Calculations on a surface Co atom (bonded to H and 7 Si; 0.6 Å below the adsorbate-free surface's top heavy atom) beside reacted SiH2(NHtBu)2 (split into C8H21N2Si (on Co and Si) and H (on Co and Si)) on pristine CoSi2(111) terminated by a complete Si–Co–Si triple layer (coverage 0.91 × 10¹⁴ cm⁻²) with RPBE ΔSCF on r2SCAN+rVV10 geometries (remark: its lab check passed, but had no case like this; its calibration, in a metal, may not carry over; other products may be lower) yield a Co 2p3/2 core-level binding energy (CLBE, Fermi-level reference, aligned to one measured peak) of 778.54 eV. With RPBE ΔSCF on r2SCAN+rVV10 geometries, we obtain for a surface Co atom (bonded to 9 Co, and to Ru of the adsorbate; 0.1 Å below the adsorbate-free surface's top heavy atom) beside the adsorbed product of the step Ru(dmbd)(CO)3 → Ru(dmbd)(CO)2* + CO* (dmbd = 2,3-dimethylbutadiene) on pristine cobalt (0001) substrate (coverage 1.19 × 10¹⁴ cm⁻²) (remark: its lab check passed, but had no case like this; its calibration, in a metal, may not carry over; the product may have lower forms; about the mean of a spin-split line) a Co 2p3/2 core-level binding energy (CLBE, Fermi-level reference, aligned to one measured peak) of 778.25 eV.